Within SevenNet-0 (machine-learned potential), RuCoSi2 in P21 is found to have a Hill shear modulus of 54.68 GPa and an E_VRH of 149.9 GPa.